Computed values

* Cu(111) on Nb2O5(111) (B-type pentoxide structure): r²SCAN+rVV10 with HSE06 band edges Schottky barrier to the conduction band 0.488 eV
* Ca2Sn(001) with a tetragonal YSi2(101) overlayer: r²SCAN+rVV10 with HSE06 band edges (remark: this method failed a lab check: a barrier's change between two metals on one substrate) Schottky barrier to the conduction band 0.483 eV, Schottky barrier to the valence band -0.103 eV
* BaWO4(101)/Ag(111) interface: r²SCAN+rVV10 with HSE06 band edges Schottky barrier to the conduction band 2.91 eV
* TiGe2/InAs(110) Schottky junction: r²SCAN with HSE06 band edges (remark: this method failed a lab check: a barrier's change between two contacts on one III–V crystal; this method failed a lab check: a barrier's change between two nitrides or other such compounds on Si or Ge) Schottky barrier to the conduction band -0.582 eV, Schottky barrier to the valence band 0.831 eV
* GeSe(100) with a LaZn5(0001) overlayer: r²SCAN+rVV10 with HSE06 band edges (remark: this method failed a lab check: a barrier's change between two metals on one substrate) Schottky barrier to the conduction band 0.532 eV, Schottky barrier to the valence band 0.800 eV
* Na2O(111) with a MgB2(0001) overlayer, lattice match 2: r²SCAN+rVV10 with HSE06 band edges (remark: this method failed a lab check: a barrier's change between two metals on one substrate) Schottky barrier to the conduction band 2.76 eV, Schottky barrier to the valence band 0.830 eV
* tetragonal GeO2(101) with a Fe3C(010) overlayer: r²SCAN+rVV10 with HSE06 band edges (remark: this method failed a lab check: a barrier's change between two metals on one substrate) Schottky barrier to the conduction band 0.479 eV, Schottky barrier to the valence band 3.27 eV
* tetragonal PbTiO3(100) with a Pt(110) overlayer: r²SCAN+rVV10 with HSE06 band edges (remark: this method failed a lab check: a barrier's change between two metals on one substrate) Schottky barrier to the conduction band 0.915 eV, Schottky barrier to the valence band 1.94 eV